Crystal, Symmetry, Case, expt., Theory, Static dielectric constant κ
high-temperature clinoenstatite (MgSiO3), C2/c, -0.5% uniaxial strain along [100], "unstrained MgSiO3 (enstatite, Pbca): static permittivity = 8 (typical rounded value, at MHz to GHz)", GGA-PBE, 6.9